Simulation summary

Q: What does transition-state theory on ωB97M(2)//PBE0-D3(BJ) give for the gas-phase reaction InMe2(iPr) → InHMe2 + propene (remark: not checked against measurements)?
A: The log10 of the high-pressure rate constant in s⁻¹ (200 °C) is -4.8, the log10 of the high-pressure rate constant in s⁻¹ (300 °C) is -1.8 and the log10 of the high-pressure rate constant in s⁻¹ (400 °C) is 0.3.